| Formula | System | Functional | Remark | Result |
|---|---|---|---|---|
| GaN | Li-Mn pair (Li_Ga–Mn_Ga), charge 0, spin 1, about Cs symmetry, nucleus: Ga with 4 N at 1.87 to 2.04 Å, 3.21 Å from the atom with the most spin, mean of 2 alike | r2SCAN on HSE06 geometries | - | ⁶⁹Ga quadrupolar coupling constant CQ -27.7 MHz; Voronoi spin population of the atom 0.008 electrons |
| monoclinic Ga2O3 | S-S pair (S_O–S_O), charge +1, spin 1/2, on the O site with 3 Ga at a mean 1.91 Å and the O site with 3 Ga at a mean 1.91 Å, about Ci symmetry, nucleus: Ga with 5 O at 1.93 to 2.09 Å and 1 S at 2.36 Å, 2.36 Å from the atom with the most spin, mean of 2 alike | HSE | this charge is never the stable one | ⁶⁹Ga quadrupolar coupling constant CQ 6.92 MHz; EFG asymmetry (Vxx − Vyy)/Vzz 0.78; Voronoi spin population of the atom 0.051 electrons; s-orbital spin population in the atom's PAW sphere 0.011 electrons; integrated p spin density inside the atomic PAW sphere 0.019 electrons; Nd↑ − Nd↓ in the atom's PAW sphere 0.011 electrons |